Computed values

Crystal, Case, Functional, Remark, Result
"TiN(111), with a full layer of O in the places of the next N, and H on one O in three, carrying the product of O-H* + Ru(dmbd)(CO)3 → O-Ru(CO)3(dmbd·H)*", "reaction Ru(CO)3(dmbd·H)* + H2 → Ru(CO)2(dmbd·H)(H2)* + CO, 0.93 nm² supercell, gas pressure 10 Pa", transition-state theory on optB88-vdW//r2SCAN+rVV10, not checked against measurements; a structure isn't fully relaxed; includes a rearrangement of the surface, "base-10 logarithm of the per-site net rate in s⁻¹ at 150 °C, assuming no competing reactions -3.4; base-10 logarithm of the per-site net rate in s⁻¹ at 250 °C, assuming no competing reactions -1.9; base-10 logarithm of the per-site net rate in s⁻¹ at 350 °C, assuming no competing reactions -0.9; base-10 logarithm of the per-site net rate in s⁻¹ at 450 °C, assuming no competing reactions -0.3"
OH-terminated amorphous HfO₂ (6.7 OH nm⁻²), "reaction [C3H4F3S]* + Hf(NMe2)4 → NMe2* + [C3H4F3S]Hf(NMe2)3 (Hf(NMe2)4 = tetrakis(dimethylamido)hafnium) at a full inhibitor layer of CF3C2H4SH (bound by CF3C2H4SH + OH* → C3H4SF3* + H2O; 3.3 per nm²), 1.19 nm² supercell, gas pressure 10 Pa", transition-state theory on rev-vdW-DF2//r2SCAN+rVV10, "not checked against measurements; from a constrained structure, not a true saddle; one patch of a glass that a learned potential made; with estimated vibrations", "base-10 logarithm of the per-site net rate in s⁻¹ at 150 °C, assuming no competing reactions -23.7; base-10 logarithm of the per-site net rate in s⁻¹ at 250 °C, assuming no competing reactions -20.7; base-10 logarithm of the per-site net rate in s⁻¹ at 350 °C, assuming no competing reactions -18.7"
"methylated amorphous SiO2 (a model of SiOCH), with 2.8 Si-CH3 and 1.4 OH per nm²", "reaction CCTBA → Co2(CO)5(C6H10)* + CO (CCTBA = dicobalt hexacarbonyl tert-butylacetylene), 1.45 nm² cell, gas at 10 Pa", transition-state theory on r2SCAN+rVV10, "this method missed its lab check on sticking probabilities; from a constrained structure, not a true saddle; one patch of a glass that a learned potential made; the slab may have a lower form; with estimated vibrations", "base-10 logarithm of the per-site net rate in s⁻¹ at 150 °C, assuming no competing reactions -14.9; base-10 logarithm of the per-site net rate in s⁻¹ at 250 °C, assuming no competing reactions -12.7; base-10 logarithm of the per-site net rate in s⁻¹ at 350 °C, assuming no competing reactions -11.1; base-10 logarithm of the per-site net rate in s⁻¹ at 450 °C, assuming no competing reactions -10.0"